We ran DFT (PBE) on TaRuCoAl (space group P4mm, No. 99) and found that its volume is 14 Å³ per atom.